Q: What does DFT-r2SCAN give for Fe4GdP12 in Im-3?
A: The unscreened plasma energy of free electrons is 1.45 eV, the lowest plasmon is 21.37 eV, the sunlight absorbed by an opaque piece is 57 %, the daylight through a 10 nm film is 24 % and the mean interband ε2 from 800 to 2500 nm is 5.0.

Task: estimate the DFT-r2SCAN result for GaLiNi in P63/mmc.
Answer: unscreened plasma energy of free electrons 6.67 eV, least unscreened plasma energy over polarisations 6.60 eV, lowest plasmon 14.16 eV, plasmonic quality −ε1/ε2 at 633 nm 0.89, sunlight absorbed by an opaque piece 32 % and daylight through a 10 nm film 39 %

Q: What does DFT-r2SCAN give for BCHfNi in P4/nmm?
A: The unscreened plasma energy of free electrons is 4.86 eV, the least unscreened plasma energy over polarisations is 4.25 eV, the lowest plasmon is 6.35 eV, the plasmonic quality −ε1/ε2 at 633 nm is 0.23, the sunlight absorbed by an opaque piece is 45 % and the daylight through a 10 nm film is 32 %.

Task: estimate the DFT-r2SCAN result for NpO6PtRb2 in I4/mmm.
Answer: unscreened plasma energy of free electrons 1.64 eV, lowest plasmon 21.45 eV, sunlight absorbed by an opaque piece 75 %, daylight through a 10 nm film 67 % and mean interband ε2 from 800 to 2500 nm 5.2

Q: What does DFT-r2SCAN give for CaIn2Sc in P4/mmm?
A: The unscreened plasma energy of free electrons is 4.48 eV, the least unscreened plasma energy over polarisations is 4.32 eV, the lowest plasmon is 11.86 eV, the sunlight absorbed by an opaque piece is 42 %, the daylight through a 10 nm film is 20 % and the width of hyperbolic range is 0.00 eV.

Task: estimate the DFT-r2SCAN result for PtSrZn in Pnma.
Answer: unscreened plasma energy of free electrons 4.22 eV, least unscreened plasma energy over polarisations 3.74 eV, lowest plasmon 6.85 eV, sunlight absorbed by an opaque piece 44 %, daylight through a 10 nm film 26 % and width of hyperbolic range 0.00 eV

Q: What does DFT-r2SCAN give for GaIr2Nb in I4/mmm?
A: The unscreened plasma energy of free electrons is 3.42 eV, the least unscreened plasma energy over polarisations is 2.41 eV, the lowest plasmon is 15.27 eV, the sunlight absorbed by an opaque piece is 45 %, the daylight through a 10 nm film is 17 % and the width of hyperbolic range is 0.00 eV.

Q: What does DFT-r2SCAN give for Ag3MgSn in Cmcm?
A: The unscreened plasma energy of free electrons is 6.15 eV, the least unscreened plasma energy over polarisations is 5.79 eV, the lowest plasmon is 9.67 eV, the plasmonic quality −ε1/ε2 at 633 nm is 0.69, the sunlight absorbed by an opaque piece is 28 % and the daylight through a 10 nm film is 24 %.

Task: estimate the DFT-r2SCAN result for Ag7In2MgSn2 in I4/mmm.
Answer: unscreened plasma energy of free electrons 5.86 eV, least unscreened plasma energy over polarisations 4.41 eV, lowest plasmon 9.49 eV, plasmonic quality −ε1/ε2 at 633 nm 1.5, sunlight absorbed by an opaque piece 18 % and daylight through a 10 nm film 23 %

Q: What does DFT-r2SCAN give for Ag5Cu in C2/m?
A: The unscreened plasma energy of free electrons is 8.75 eV, the least unscreened plasma energy over polarisations is 8.70 eV, the plasmonic quality −ε1/ε2 at 633 nm is 11, the sunlight absorbed by an opaque piece is 11 %, the daylight through a 10 nm film is 58 % and the width of hyperbolic range is 0.00 eV.

Q: What does DFT-r2SCAN give for La2Pd12P7 in P-3?
A: The unscreened plasma energy of free electrons is 2.79 eV, the least unscreened plasma energy over polarisations is 2.21 eV, the lowest plasmon is 16.03 eV, the plasmonic quality −ε1/ε2 at 633 nm is 0.29, the sunlight absorbed by an opaque piece is 46 % and the daylight through a 10 nm film is 36 %.

Task: estimate the DFT-r2SCAN result for Al3Cu4Zn in Pmma.
Answer: unscreened plasma energy of free electrons 6.58 eV, least unscreened plasma energy over polarisations 6.35 eV, lowest plasmon 16.19 eV, plasmonic quality −ε1/ε2 at 633 nm 0.20, sunlight absorbed by an opaque piece 30 % and daylight through a 10 nm film 11 %